Simulation summary

crystal  space group  case  theory  remark  result  experimental value
zinc-blende AlP  -  -  DFT-HSE06  -  computed energy gap 2.39 eV  band gap = 2.45 eV (300 K)
Cs2TiBrICl4 (1 0 0)  I4mm  slab thickness = 7.4 Å  DFT-PBE  -  ionization potential (IP) 6.25 eV  -
GaP (0001)  R-3m  slab thickness = 12.9 Å  DFT-PBE  -  work function 4.39 eV  GaP (F-43m): work function = 4.7 eV
Sn2SSe  Amm2  sheet, N = 4 layers  rev-vdW-DF2  doubtful  hole effective mass m_h* harmonically averaged over directions 0.290 m0  -